Computed values

PBEsol predicts that KSrSb (P4/nmm) (remark: doubtful) has a hole conductivity effective mass (directional harmonic mean) of 1.300 m0.
r²SCAN gives HfZrMo<sub>4</sub>O<sub>16</sub> (C2/m) (+3% strain along the [100] axis, no transverse cell relaxation) (remark: doubtful) a hole conductivity effective mass (directional harmonic mean) of 2.974 m0.
r²SCAN+rVV10 gives SnFBr (P2<sub>1</sub>/m) a hole conductivity effective mass (directional harmonic mean) of 1.506 m0.
LDA predicts that C<sub>10</sub>H<sub>12</sub>P<sub>2</sub>O<sub>4</sub> (P-1) has a hole conductivity effective mass (directional harmonic mean) of 2.128 m0.
r²SCAN predicts that Al<sub>2</sub>Se<sub>3</sub>S<sub>2</sub> (Cm) (+1% [010] uniaxial strain) (remark: doubtful: two programs disagree under PBEsol) has a hole conductivity effective mass (directional harmonic mean) of 2.800 m0.
vdW-DF-C09 gives MgHgZnTe<sub>3</sub> (Imm2) a hole conductivity effective mass (directional harmonic mean) of 0.195 m0.
PBEsol predicts that YGaN<sub>2</sub> (P3m1) has a hole conductivity effective mass (directional harmonic mean) of 2.060 m0, a Voigt–Reuss–Hill shear modulus of 38.89 GPa, a Young's modulus E in the Hill approximation of 106.3 GPa, an elastic stiffness c11 of 196.8 GPa and an elastic stiffness c12 of 86.69 GPa.
WC predicts that Li<sub>2</sub>BaNb<sub>2</sub>O<sub>7</sub> (I4/mmm) has a hole conductivity effective mass (directional harmonic mean) of 1.436 m0.